First-principles data

HISS run on cubic W₃Au in No. 223, uniaxial strain ∥ [111]: +1.6% finished: E_strained − E_unstrained = -0.431 meV atom⁻¹, σ_uniaxial (tensile > 0) = -0.337 GPa
MACE-MPA-0 (machine-learned potential) run on orthorhombic Ti₂Cu₃Ag₃ in No. 25, biaxial ε_∥ = +1.2%, (001) plane finished: E_strained − E_unstrained = 2.474 meV atom⁻¹, average in-plane stress (tensile positive) = 2.105 GPa
PET-OMat-S (machine-learned potential) run on hexagonal LuAu₂ in No. 191, uniaxial strain ∥ [0001]: +1.2% finished: E_strained − E_unstrained = 0.835 meV atom⁻¹, σ_uniaxial (tensile > 0) = 1.051 GPa
PBEsol run on orthorhombic Ge₃SeTe₂ in No. 59, +2% (100) biaxial strain, out-of-plane dimension fixed finished: E_strained − E_unstrained = 6.268 meV atom⁻¹, average in-plane stress (tensile positive) = 2.096 GPa
PBEsol run on Hg5Se4Te in P3m1, -1.5% uniaxial strain along [0001] finished: E_strained − E_unstrained = 1.265 meV atom⁻¹, σ_uniaxial (tensile > 0) = -0.877 GPa
PET-OMAD-S (machine-learned potential) run on rhombohedral Ge₃Si₄C₃ in No. 160, uniaxial strain ∥ [112̄0]: +1.5% finished: E_strained − E_unstrained = 1.431 meV atom⁻¹, σ_uniaxial (tensile > 0) = 2.199 GPa
PET-OMat-S (machine-learned potential) run on cubic K₂SnCl₆, +2% (001) biaxial strain, out-of-plane dimension fixed finished: E_strained − E_unstrained = 1.840 meV atom⁻¹, average in-plane stress (tensile positive) = 0.461 GPa
r²SCAN run on trigonal Sc₆AsN₅ in No. 157, biaxial ε_∥ = +0.5%, (0001) plane finished: E_strained − E_unstrained = 0.302 meV atom⁻¹, average in-plane stress (tensile positive) = 0.596 GPa
PET-OMAD-S (machine-learned potential) run on orthorhombic MgGeO₃ in No. 61, biaxial ε_∥ = -2.25%, (001) plane finished: E_strained − E_unstrained = 7.499 meV atom⁻¹, average in-plane stress (tensile positive) = -4.797 GPa
PBEsol run on rhombohedral Cd₅Zn₂Se₂Te₅ in No. 160, uniaxial strain ∥ [0001]: +1.6% finished: E_strained − E_unstrained = 1.369 meV atom⁻¹, σ_uniaxial (tensile > 0) = 0.981 GPa
PBEsol run on monoclinic BaCa₅O₆ in No. 12, biaxial ε_∥ = -1.5%, (001) plane finished: E_strained − E_unstrained = 4.831 meV atom⁻¹, average in-plane stress (tensile positive) = -3.306 GPa
PET-OMat-S (machine-learned potential) run on Ni2SiO4 in Fd-3m, -1.5% uniaxial strain along [111], other dimensions held finished: E_strained − E_unstrained = 2.306 meV atom⁻¹, σ_uniaxial (tensile > 0) = -5.176 GPa
MEAM (force field) run on triclinic Pd₂Cu₁₃ in No. 2, biaxial ε_∥ = +3%, (001) plane finished: E_strained − E_unstrained = 10.24 meV atom⁻¹, average in-plane stress (tensile positive) = 4.442 GPa
PET-MAD-S 1.6 (machine-learned potential) run on rhombohedral Li₆UO₆ in No. 166, biaxial ε_∥ = +2%, (0001) plane finished: E_strained − E_unstrained = 5.132 meV atom⁻¹, average in-plane stress (tensile positive) = 3.485 GPa
PBEsol run on monoclinic CdSiO₃, uniaxial strain ∥ [010]: +2% finished: E_strained − E_unstrained = 2.415 meV atom⁻¹, σ_uniaxial (tensile > 0) = 3.047 GPa
PET-OMAD-S (machine-learned potential) run on Ta5Cr2 in R-3m, +1.5% biaxial strain in the (0001) plane, other dimensions held finished: E_strained − E_unstrained = 9.036 meV atom⁻¹, average in-plane stress (tensile positive) = 5.933 GPa
r²SCAN run on orthorhombic KAgO₂ in No. 47, biaxial ε_∥ = -3%, (001) plane finished: E_strained − E_unstrained = 13.26 meV atom⁻¹, average in-plane stress (tensile positive) = -4.449 GPa
rigid-ion Morse (force field) run on orthorhombic Sn₃GeO₈ in No. 71, biaxial ε_∥ = -2.4%, (001) plane finished: E_strained − E_unstrained = 24.68 meV atom⁻¹, average in-plane stress (tensile positive) = -15.32 GPa
PET-OMat-S (machine-learned potential) run on SmAgPb in P63mc, +2.25% shear strain between [1-100] and [0001] finished: E_strained − E_unstrained = 1.672 meV atom⁻¹, tangential stress = 0.903 GPa
r²SCAN run on SnSi4 in I-4m2, -1% biaxial strain in the (001) plane finished: E_strained − E_unstrained = 2.178 meV atom⁻¹, average in-plane stress (tensile positive) = -1.560 GPa
r²SCAN run on monoclinic Ga₂Al₄N₃P₃ in No. 8, biaxial ε_∥ = -1%, (100) plane finished: E_strained − E_unstrained = 2.506 meV atom⁻¹, average in-plane stress (tensile positive) = -2.629 GPa
CHGNet 0.3.0 (machine-learned potential) run on tetragonal Ba₂ScBiN₆ in No. 123, uniaxial strain ∥ [110]: +1.6% finished: E_strained − E_unstrained = 0.895 meV atom⁻¹, σ_uniaxial (tensile > 0) = 1.048 GPa
r2SCAN+D3(BJ) run on monoclinic C₂N₄O₄Te₃ in No. 15, uniaxial strain ∥ [010]: +2.4% finished: E_strained − E_unstrained = 1.349 meV atom⁻¹, σ_uniaxial (tensile > 0) = 1.015 GPa
SevenNet-0 (machine-learned potential) run on cubic BaSi₂ in No. 212, biaxial ε_∥ = +0.75%, (001) plane finished: E_strained − E_unstrained = -0.008 meV atom⁻¹, average in-plane stress (tensile positive) = -0.011 GPa